{"compound": "clean (111) facet of Cu", "system": "reaction Ru(tmm)(CO)3 → Ru(tmm)(CO)2* + CO* (Ru(tmm)(CO)3 = tricarbonyl(trimethylenemethane)ruthenium) at a full inhibitor layer of octylphosphonic acid (bound by OctPO3H2 → PC8H18O3* + ½ H2; 5.4 per nm²), less one molecule per cell,, cell footprint 1.48 nm², gas pressure set to 10 Pa", "method": "transition-state theory on optB88-vdW//r2SCAN+rVV10", "remark": "not checked against measurements; a structure isn't fully relaxed; a surface atom is drawn up, over an unknown barrier; from a constrained structure, not a true saddle; the final products' energy is unknown; the inhibitors move aside, over an unknown barrier; the reference layer relaxed to a lower form; with estimated vibrations", "log10 of the site-normalized net reaction rate in s⁻¹ at 150 °C, with competing channels neglected": -39.7, "log10 of the site-normalized net reaction rate in s⁻¹ at 250 °C, with competing channels neglected": -32.3, "log10 of the site-normalized net reaction rate in s⁻¹ at 350 °C, with competing channels neglected": -27.3}
{"compound": "a-HfO2 with an OH site density of 6.7 sites/nm²", "system": "reaction O-H* + InMe3 → O-InMe2* + CH4 (InMe3 = trimethylindium) at a full inhibitor layer of aniline (bound by aniline + OH* → C6H6N* + H2O; 4.2 per nm²), cell footprint 1.19 nm², gas pressure set to 10 Pa", "method": "transition-state theory on ωB97M-V//r2SCAN+rVV10", "remark": "not checked against measurements; one patch of a glass that a learned potential made; with estimated vibrations", "log10 of the site-normalized net reaction rate in s⁻¹ at 150 °C, with competing channels neglected": -12.9, "log10 of the site-normalized net reaction rate in s⁻¹ at 250 °C, with competing channels neglected": -11.0, "log10 of the site-normalized net reaction rate in s⁻¹ at 350 °C, with competing channels neglected": -9.7}
{"compound": "model SiOCH: methylated a-SiO2, 2.8 Si-CH3 nm⁻², 1.4 OH nm⁻²", "system": "reaction OH* + Si(nBu)(OH)3 → C4H11O3Si* + H2O (Si(nBu)(OH)3 = butyltrihydroxysilane), cell footprint 1.45 nm², gas pressure set to 10 Pa", "method": "transition-state theory on r2SCAN+rVV10", "remark": "this method missed its lab check on sticking probabilities; one patch of a glass that a learned potential made; the slab may have a lower form", "log10 of the site-normalized net reaction rate in s⁻¹ at 150 °C, with competing channels neglected": -7.8, "log10 of the site-normalized net reaction rate in s⁻¹ at 250 °C, with competing channels neglected": -7.0, "log10 of the site-normalized net reaction rate in s⁻¹ at 350 °C, with competing channels neglected": -6.5, "log10 of the site-normalized net reaction rate in s⁻¹ at 450 °C, with competing channels neglected": -6.1}
{"compound": "Ru(0001), with a quarter layer of O in hcp hollows (2×2)", "system": "reaction [C6H5N]H* + Hf(NMe2)4 → [C6H5N]Hf(NMe2)3* + HNMe2 (Hf(NMe2)4 = tetrakis(dimethylamido)hafnium) at a full inhibitor layer of aniline (bound by aniline → C6H6N* + ½ H2; 4.0 per nm²), 1.76 nm² cell, gas at 10 Pa", "method": "transition-state theory on optB88-vdW//r2SCAN+rVV10", "remark": "not checked against measurements; from a constrained structure, not a true saddle; the final products' energy is unknown; with estimated vibrations", "log10 of the site-normalized net reaction rate in s⁻¹ at 150 °C, with competing channels neglected": -45.7, "log10 of the site-normalized net reaction rate in s⁻¹ at 250 °C, with competing channels neglected": -38.1, "log10 of the site-normalized net reaction rate in s⁻¹ at 350 °C, with competing channels neglected": -32.8}
{"compound": "clean TiN(100)", "system": "reaction 2 PC6H6O3* → PC6H6O2* + PC6H5O3* + HO* at a full inhibitor layer of phenylphosphonic acid (bound by PhPO3H2 → PC6H6O3* + ½ H2; 4.5 per nm²), 1.78 nm² surface unit cell", "method": "transition-state theory on optB88-vdW//r2SCAN+rVV10", "remark": "r2SCAN+rVV10 missed its lab check on layers' densities and losses; a higher saddle may lie on the way; faster ways of decomposing weren't searched; other bonds change too; the product can fall back, so it assumes a further step that takes 1 s; the products may lie far above their lowest places; with estimated vibrations", "log10 of the site-normalized net reaction rate in s⁻¹ at 150 °C, with competing channels neglected": -13.3, "log10 of the site-normalized net reaction rate in s⁻¹ at 250 °C, with competing channels neglected": -10.6, "log10 of the site-normalized net reaction rate in s⁻¹ at 350 °C, with competing channels neglected": -8.8, "log10 of the site-normalized net reaction rate in s⁻¹ at 450 °C, with competing channels neglected": -7.5}
{"compound": "bare W(110)", "system": "reaction Mo(PhEt)2 → C16H19Mo* + H* (by C-H scission; Mo(PhEt)2 = bis(ethylbenzene)molybdenum) at a full inhibitor layer of butanethiol (bound by BuSH → C4H9S* + ½ H2; 6.1 per nm²), 1.48 nm² cell, gas at 10 Pa", "method": "transition-state theory on optB88-vdW//r2SCAN+rVV10", "remark": "not checked against measurements; a structure isn't fully relaxed; from a constrained structure, not a true saddle; the final products' energy is unknown; the inhibitors move aside, over an unknown barrier; with estimated vibrations", "log10 of the site-normalized net reaction rate in s⁻¹ at 150 °C, with competing channels neglected": -70.3, "log10 of the site-normalized net reaction rate in s⁻¹ at 250 °C, with competing channels neglected": -57.4, "log10 of the site-normalized net reaction rate in s⁻¹ at 350 °C, with competing channels neglected": -48.7}
{"compound": "OH/H-terminated Si(100)-(2×1) (one of each per dimer, all OH on the same side of the dimer row)", "system": "reaction O-[C3H9Si]* + HfCl4 → O-HfCl3* + [C3H9Si]Cl at a full inhibitor layer of (dimethylamino)trimethylsilane (bound by SiMe3(NMe2) + H* → SiC3H9* + C2H7N; 3.4 per nm²), cell footprint 1.18 nm², gas pressure set to 10 Pa", "method": "transition-state theory on ωB97M-V//r2SCAN+rVV10", "remark": "not checked against measurements; from a constrained structure, not a true saddle; the final products' energy is unknown; with estimated vibrations", "log10 of the site-normalized net reaction rate in s⁻¹ at 150 °C, with competing channels neglected": -33.9, "log10 of the site-normalized net reaction rate in s⁻¹ at 250 °C, with competing channels neglected": -27.6, "log10 of the site-normalized net reaction rate in s⁻¹ at 350 °C, with competing channels neglected": -23.4}
{"compound": "OH-terminated wurtzite ZnO(0001) with a bridging hydroxyl density of 5.6 nm⁻²", "system": "reaction Ru(EtCp)2 → Ru(EtCp)* + EtCp* (Ru(EtCp)2 = bis(ethylcyclopentadienyl)ruthenium) at a full inhibitor layer of aniline (bound by aniline + OH* → C6H6N* + H2O; 4.9 per nm²), less one molecule per cell,, cell footprint 1.44 nm², gas pressure set to 10 Pa", "method": "transition-state theory on rev-vdW-DF2//r2SCAN+rVV10", "remark": "not checked against measurements; a structure isn't fully relaxed; a surface atom is drawn up, over an unknown barrier; from a constrained structure, not a true saddle; the final products' energy is unknown; the polar slab has an unscreened field; with estimated vibrations", "log10 of the site-normalized net reaction rate in s⁻¹ at 150 °C, with competing channels neglected": -98.4, "log10 of the site-normalized net reaction rate in s⁻¹ at 250 °C, with competing channels neglected": -79.8, "log10 of the site-normalized net reaction rate in s⁻¹ at 350 °C, with competing channels neglected": -67.1}